Simulation summary

CoNi<sub>3</sub>V<sub>2</sub>Si<sub>6</sub> (cobalt nickel vanadium silicide) in Fmm2, #42
functional: PET-OMat-S (machine-learned potential)
volume: 13.4 Å³/atom

intermetallic RbSrMg<sub>4</sub> in F-43m, #216
functional: WC
volume: 32.6 Å³/atom

Y<sub>7</sub>ScO<sub>4</sub> (yttrium scandium oxide) in C2, #5
functional: r2SCAN
volume: 19.6 Å³/atom

PbIn<sub>4</sub>P<sub>4</sub>Se in R3m, #160
functional: LDA
volume: 27.1 Å³/atom